First-principles data

optB88-vdW predicts that trigonal Ir2Mg3 (space group P-3m1) has a volume of 18.2 Å³ per atom.

r2SCAN-L predicts that W5NbRh2 (space group P-4m2) has a density of states within about 0.2 eV of the Fermi level of 1.180 states/eV per atom.

rev-vdW-DF2 gives trigonal BaCa2P2 (space group P-3m1) (uniaxial [11-20] strain of +1.5%) a volume of 31.1 Å³ per atom.

r2SCAN+SOC predicts that tetragonal YPt6Sb (space group P4/mmm) has a formation energy of -0.55 eV per atom.

HSE predicts that trigonal GeSc4STe6 (space group P-3m1) has a calculated smallest direct gap of 1.326 eV.

HSE predicts that monoclinic CaGeP2O8 (space group C2/m) (at the lattice parameters of CaSnP2O8) has a calculated band gap of 5.51 eV.

r²SCAN predicts that eta-Ti3N2 (space group R-3m) (at 5 GPa) has a lowest optical phonon at the zone centre (negative if imaginary) of 159.1 cm⁻¹.

GGA-PBEsol predicts that orthorhombic Ta5Pt3 (space group Cmmm) has a bulk modulus of 250 GPa.